Computed values

Calculations on a surface O atom (bonded to 2 H and Hf; donating an H bond to O; 0.1 Å above the adsorbate-free surface's top heavy atom) beside reacted 2,2,6,6-tetramethyl-3,5-heptanedione (enol) (split into C11H19O2 (on Hf) and H (on O)) on hydroxylated m-HfO2(-111) with terminal and bridging OH coverages of 2.3 and 2.3 nm⁻² (coverage 0.57 per nm²) with r2SCAN+rVV10 (remark: other products may be lower) yield a shortest bond length O-H of 0.96 Å, a longest bond length O-H of 0.99 Å, a bond length O-Hf of 2.27 Å and a hydrogen-bond length from H to its acceptor (donated to O) of 1.68 Å.